Crystal, System, Theory, Remark, Result
cubic GaAs, "nearest-neighbor Si_As–Ga_As pair, ground-state structure at each charge state q", HSE06 hybrid DFT, -, "change in formation energy at a hydrostatic volume change of -1.5% (charge -1, Fermi level at the valence band top) 45 meV; change in formation energy at a hydrostatic volume change of +1.5% (charge -1, Fermi level at the valence band top) -52 meV; change in formation energy at +2% biaxial strain in the (001) plane in the most favourable orientation (charge -1, Fermi level at the valence band top) -275 meV; change in formation energy at -1% strain under uniaxial stress along [110] in the most favourable orientation (charge -1, Fermi level at the valence band top) -123 meV; change in formation energy at +1% strain under uniaxial stress along [110] in the most favourable orientation (charge -1, Fermi level at the valence band top) -81 meV"
gas-phase dissociative ionization e⁻ + BMe3(thf) → BMe2(thf)⁺ + CH3 + 2 e⁻, thf: tetrahydrofuran, PBE0-D3(BJ)//ωB97X-D3(BJ), not checked against measurements, thermochemical threshold energy at 0 K 7.97 eV
"aqueous conversion of [Ru(SO4)2(OH)(H2O)3]²⁻ (octahedral, doublet, ligand bound by 2 sulfuryl O) to [Ru(SO4)2(OH)(H2O)2]²⁻ (octahedral, doublet, ligand bound by 3 sulfuryl O)", "balanced by liquid water; ligand, in any protonation state: sulfate", ωB97M-V/SMD//B3LYP-D4 with no outer waters, not checked against measurements, standard Gibbs energy change at 25 °C 9.1 kJ/mol
baddeleyite (ZrO2), "nearest-neighbor Si_Zr–Si_Zr pair, charge +1, spin 1/2, about C1 symmetry, nucleus: Si with 4 O at 1.64 to 1.66 Å, part of the defect, 2.89 Å from the atom with the most spin", HSE06 hybrid DFT, -, net spin on the atom (in its Voronoi cell) -0.004 electrons; net s spin on the atom (in its PAW sphere) -0.002 electrons; net p spin on the atom (in its PAW sphere) -0.004 electrons; net d spin on the atom (in its PAW sphere) 0.001 electrons